DFT results

## Ge-substituted GaN (P63mc, N-site dopant fraction 1.39%, dopant density 6.1×10²⁰ cm⁻³), without spin-orbit coupling, periodic arrangement of neutral dopant atoms, undoped bulk r2SCAN cell dimensions
r²SCAN results
remark: not checked against measurements
Ge character at the bottom of the conduction band: 0.6 %
exchange splitting of the conduction band minimum (minority minus majority spin): 0.008 eV